DFT results

[DFT (PBEsol)] Hf5BN3 [P3m1]: ΔH_f = -1.42 eV per atom